DFT results

r2SCAN+rVV10 gives a Cl atom (bonded to Ga; accepting 2 H bonds from O; one of 3 alike) of intact adsorbed GaCl3 on (0001)-oriented α-Al<sub>2</sub>O<sub>3</sub> with its surface hydroxylated to 15.3 bridging OH per nm² (θ = 0.73 nm⁻²) a r(Cl-Ga) of 2.17 Å, a d<sub>min</sub>(H···A) for H-bonds accepted from O of 2.38 Å and a Δz above the uppermost heavy atom of the adsorbate-free surface of 2.8 Å.